First-principles data

monoclinic Na2FeAlO4(230) slab in #7 / r2SCAN+U (remark: may be polar) / surface energy σ 1.29 J/m^2
hexagonal LaAuSb(10-14) slab in #194 / r²SCAN / workfunction 3.62 eV
triclinic Zr5TiMo12O47Se in #1 / HSE06 / computed direct gap E_g^dir 2.30 eV / computed E_g (with SOC) 2.26 eV
orthorhombic Nd2CuGa3 in #44 / PBEsol (remark: 4f moments left out) / magnetic moment per atom 0.00 Bohr magnetons per atom
monoclinic Rb5Mn2O8(O2)2 in #12 / r²SCAN (remark: the magnetic order is undecided) / largest site-resolved magnetic moment 0.77 μ_B / saturation magnetic polarisation J_s 0.17 T / magnitude of the spin polarization at the Fermi level 6 % / magnetic energy difference ΔE = E_other − E_FM (lowest-energy other order) 4 meV per magnetic atom
hexagonal Ba5V3O12Cl (barium chlorovanadate) in #176 / r2SCAN+U / G 29 GPa / Young's modulus E 76 GPa
orthorhombic LiMg2AlTe4 in #31 / HSE06 / computed energy gap 3.24 eV
SrYPd2 in Pmmn / r²SCAN / computed energy gap 0.00 eV
trigonal LaGaTeO6 in #163 / r²SCAN / V/N 13.4 A^3/atom
monoclinic LaCu2O4 in #15 / r2SCAN+U / B_0 156 GPa
Cu2BeSiTe4 in I-4 / HSE06 / computed direct gap E_g^dir 1.71 eV
LiSrP in P63/mmc, (10-11) surface, slab: large / the study of adsorption in HSE06 (starting from r2SCAN's structures) / ΔE_ads(CO) at the HSE06 level -0.48 eV